Simulation summary

Ti7Br16 in Pnnm was studied in r2SCAN+rVV10//rev-vdW-DF2 (remark: not checked against measurements; has imaginary modes; open d shells are described poorly without a U), where its harmonic-phonon reaction free energy for formation from solid Ti and Br2 gas (200 °C, 1 bar) equals -1.323 eV per atom, its harmonic-phonon reaction free energy for formation from solid Ti and Br2 gas (300 °C, 1 bar) equals -1.266 eV per atom and its harmonic-phonon reaction free energy for formation from solid Ti and Br2 gas (400 °C, 1 bar) equals -1.210 eV per atom.
Within optB88-vdW//rev-vdW-DF2, Sc3P in Pnma (remark: not checked against measurements) is found to have a harmonic Gibbs free energy of formation at 200 °C from solid Sc and black phosphorus of -0.840 eV per atom, a harmonic Gibbs free energy of formation at 300 °C from solid Sc and black phosphorus of -0.838 eV per atom and a harmonic Gibbs free energy of formation at 400 °C from solid Sc and black phosphorus of -0.836 eV per atom.
gamma-Ni2Zn11 was studied in optB88-vdW//rev-vdW-DF2 (remark: not checked against measurements), where its free energy of formation at 200 °C from harmonic phonons equals -0.123 eV per atom, its free energy of formation at 300 °C from harmonic phonons equals -0.120 eV per atom and its free energy of formation at 400 °C from harmonic phonons equals -0.117 eV per atom.
Within r2SCAN+rVV10//rev-vdW-DF2, WCl2 (tungsten(II) chloride) in Cmce (remark: not checked against measurements) is found to have a harmonic-phonon reaction free energy for formation from solid W and Cl2 gas (200 °C, 1 bar) of -0.674 eV per atom, a harmonic-phonon reaction free energy for formation from solid W and Cl2 gas (300 °C, 1 bar) of -0.620 eV per atom and a harmonic-phonon reaction free energy for formation from solid W and Cl2 gas (400 °C, 1 bar) of -0.567 eV per atom.
Ru2Al3 in I4/mmm was studied in rev-vdW-DF2 (remark: not checked against measurements), where its free energy of formation at 200 °C from harmonic phonons equals -0.648 eV per atom, its free energy of formation at 300 °C from harmonic phonons equals -0.643 eV per atom and its free energy of formation at 400 °C from harmonic phonons equals -0.638 eV per atom.
Within r2SCAN+rVV10//rev-vdW-DF2, RhF3 (rhodium trifluoride) in R-3c (remark: not checked against measurements) is found to have a harmonic-phonon reaction free energy for formation from solid Rh and F2 gas (200 °C, 1 bar) of -1.510 eV per atom, a harmonic-phonon reaction free energy for formation from solid Rh and F2 gas (300 °C, 1 bar) of -1.446 eV per atom and a harmonic-phonon reaction free energy for formation from solid Rh and F2 gas (400 °C, 1 bar) of -1.383 eV per atom.
Nb3I8 (triniobium octaiodide) in R-3m was studied in r2SCAN+rVV10//rev-vdW-DF2 (remark: not checked against measurements; open d shells are described poorly without a U), where its harmonic-phonon reaction free energy for formation from solid Nb and I2 gas (200 °C, 1 bar) equals -0.628 eV per atom, its harmonic-phonon reaction free energy for formation from solid Nb and I2 gas (300 °C, 1 bar) equals -0.565 eV per atom and its harmonic-phonon reaction free energy for formation from solid Nb and I2 gas (400 °C, 1 bar) equals -0.503 eV per atom.
Within rev-vdW-DF2, TaP in I41md (remark: not checked against measurements) is found to have a harmonic Gibbs free energy of formation at 200 °C from solid Ta and black phosphorus of -0.925 eV per atom, a harmonic Gibbs free energy of formation at 300 °C from solid Ta and black phosphorus of -0.916 eV per atom and a harmonic Gibbs free energy of formation at 400 °C from solid Ta and black phosphorus of -0.908 eV per atom.
rock-salt TiN in Fm-3m was studied in RPBE//rev-vdW-DF2 (remark: not checked against measurements), where its harmonic-phonon reaction free energy for formation from solid Ti and N2 gas (200 °C, 1 bar) equals -1.282 eV per atom, its harmonic-phonon reaction free energy for formation from solid Ti and N2 gas (300 °C, 1 bar) equals -1.234 eV per atom and its harmonic-phonon reaction free energy for formation from solid Ti and N2 gas (400 °C, 1 bar) equals -1.185 eV per atom.
Within optB88-vdW//rev-vdW-DF2, MoAl3 in C2/m (remark: not checked against measurements) is found to have a free energy of formation at 200 °C from harmonic phonons of -0.287 eV per atom, a free energy of formation at 300 °C from harmonic phonons of -0.281 eV per atom and a free energy of formation at 400 °C from harmonic phonons of -0.275 eV per atom.
cubic scandium nitride was studied in RPBE//rev-vdW-DF2 (remark: not checked against measurements), where its harmonic-phonon reaction free energy for formation from solid Sc and N2 gas (200 °C, 1 bar) equals -1.475 eV per atom, its harmonic-phonon reaction free energy for formation from solid Sc and N2 gas (300 °C, 1 bar) equals -1.425 eV per atom and its harmonic-phonon reaction free energy for formation from solid Sc and N2 gas (400 °C, 1 bar) equals -1.375 eV per atom.
Within RPBE//rev-vdW-DF2, Magnéli phase Ti6O11 in P-1 (remark: not checked against measurements; has imaginary modes; its phonons are doubtful; open d shells are described poorly without a U; a lower electronic state may exist) is found to have a harmonic-phonon reaction free energy for formation from solid Ti and O2 gas (200 °C, 1 bar) of -2.503 eV per atom, a harmonic-phonon reaction free energy for formation from solid Ti and O2 gas (300 °C, 1 bar) of -2.444 eV per atom and a harmonic-phonon reaction free energy for formation from solid Ti and O2 gas (400 °C, 1 bar) of -2.385 eV per atom.
Hf2Al3 in Fdd2 was studied in rev-vdW-DF2 (remark: not checked against measurements), where its free energy of formation at 200 °C from harmonic phonons equals -0.399 eV per atom, its free energy of formation at 300 °C from harmonic phonons equals -0.394 eV per atom and its free energy of formation at 400 °C from harmonic phonons equals -0.389 eV per atom.
AlB2-type scandium diboride in P6/mmm was studied in RPBE//rev-vdW-DF2 (remark: not checked against measurements), where its free energy of formation at 200 °C from harmonic phonons equals -0.807 eV per atom, its free energy of formation at 300 °C from harmonic phonons equals -0.804 eV per atom and its free energy of formation at 400 °C from harmonic phonons equals -0.800 eV per atom.
AlBr3 in P21/c was studied in r2SCAN+rVV10//rev-vdW-DF2 (remark: not checked against measurements), where its harmonic-phonon reaction free energy for formation from solid Al and Br2 gas (200 °C, 1 bar) equals -1.172 eV per atom, its harmonic-phonon reaction free energy for formation from solid Al and Br2 gas (300 °C, 1 bar) equals -1.118 eV per atom and its harmonic-phonon reaction free energy for formation from solid Al and Br2 gas (400 °C, 1 bar) equals -1.065 eV per atom.
Within optB88-vdW//rev-vdW-DF2, beta-triniobium octabromide (remark: not checked against measurements; open d shells are described poorly without a U) is found to have a harmonic-phonon reaction free energy for formation from solid Nb and Br2 gas (200 °C, 1 bar) of -0.938 eV per atom, a harmonic-phonon reaction free energy for formation from solid Nb and Br2 gas (300 °C, 1 bar) of -0.875 eV per atom and a harmonic-phonon reaction free energy for formation from solid Nb and Br2 gas (400 °C, 1 bar) of -0.813 eV per atom.
tetragonal titanium hydride was studied in r2SCAN+rVV10//rev-vdW-DF2 (remark: not checked against measurements), where its harmonic-phonon reaction free energy for formation from solid Ti and H2 gas (200 °C, 1 bar) equals -0.316 eV per atom, its harmonic-phonon reaction free energy for formation from solid Ti and H2 gas (300 °C, 1 bar) equals -0.266 eV per atom and its harmonic-phonon reaction free energy for formation from solid Ti and H2 gas (400 °C, 1 bar) equals -0.216 eV per atom.
Within RPBE//rev-vdW-DF2, α-boron oxide (remark: not checked against measurements; has imaginary modes) is found to have a formation free energy at 200 °C with harmonic phonons, referenced to α-boron and gaseous O2 at 1 bar of -1.924 eV per atom, a formation free energy at 300 °C with harmonic phonons, referenced to α-boron and gaseous O2 at 1 bar of -1.870 eV per atom and a formation free energy at 400 °C with harmonic phonons, referenced to α-boron and gaseous O2 at 1 bar of -1.816 eV per atom.
HfCl3 (hafnium trichloride) in P6_3/mcm was studied in optB88-vdW//rev-vdW-DF2 (remark: not checked against measurements; has imaginary modes; open d shells are described poorly without a U), where its harmonic-phonon reaction free energy for formation from solid Hf and Cl2 gas (200 °C, 1 bar) equals -1.630 eV per atom, its harmonic-phonon reaction free energy for formation from solid Hf and Cl2 gas (300 °C, 1 bar) equals -1.573 eV per atom and its harmonic-phonon reaction free energy for formation from solid Hf and Cl2 gas (400 °C, 1 bar) equals -1.516 eV per atom.
WAl4 in Cm was studied in rev-vdW-DF2 (remark: not checked against measurements), where its free energy of formation at 200 °C from harmonic phonons equals -0.130 eV per atom, its free energy of formation at 300 °C from harmonic phonons equals -0.126 eV per atom and its free energy of formation at 400 °C from harmonic phonons equals -0.122 eV per atom.
B2 IrAl in Pm-3m was studied in rev-vdW-DF2 (remark: not checked against measurements), where its free energy of formation at 200 °C from harmonic phonons equals -0.902 eV per atom, its free energy of formation at 300 °C from harmonic phonons equals -0.897 eV per atom and its free energy of formation at 400 °C from harmonic phonons equals -0.892 eV per atom.
Within rev-vdW-DF2, Sc2C (discandium carbide) in P-3m1 (remark: not checked against measurements) is found to have a free energy of formation at 200 °C from harmonic phonons of -0.492 eV per atom, a free energy of formation at 300 °C from harmonic phonons of -0.490 eV per atom and a free energy of formation at 400 °C from harmonic phonons of -0.489 eV per atom.
Within optB88-vdW//rev-vdW-DF2, Rh2Al9 in P2_1/c (remark: not checked against measurements) is found to have a free energy of formation at 200 °C from harmonic phonons of -0.512 eV per atom, a free energy of formation at 300 °C from harmonic phonons of -0.510 eV per atom and a free energy of formation at 400 °C from harmonic phonons of -0.508 eV per atom.
VF3 (vanadium(III) fluoride) in R-3c was studied in rev-vdW-DF2 (remark: not checked against measurements; open d shells are described poorly without a U), where its harmonic-phonon reaction free energy for formation from solid V and F2 gas (200 °C, 1 bar) equals -2.648 eV per atom, its harmonic-phonon reaction free energy for formation from solid V and F2 gas (300 °C, 1 bar) equals -2.586 eV per atom and its harmonic-phonon reaction free energy for formation from solid V and F2 gas (400 °C, 1 bar) equals -2.525 eV per atom.